DFT results

When a Cr_Fe center in hexagonal FePd3 in P63/mmc (site fraction 1/6) is calculated with GGA-PBEsol, the substitution energy is 0.35 eV.